| compound | case | functional | gain in potential energy (at 2.14 fs) [eV] | gain in potential energy (at 4.96 fs) [eV] | gain in potential energy (at 9.24 fs) [eV] | gain in potential energy (at 15.34 fs) [eV] |
|---|---|---|---|---|---|---|
| Si(100)-(2×1), with one H on each dimer atom, then modified (added HF: 2.5 per nm²) | recoil ejection of H from the surface, kick along the outward normal to the H atom, which has 1 H-Si bond to the surface and lies 0.31 Å below the highest atom, 1.18 nm² cell at 0 K, one trajectory after a recoil of 3.707 eV | r2SCAN molecular dynamics | 1.13 | 2.52 | 3.14 | 3.39 |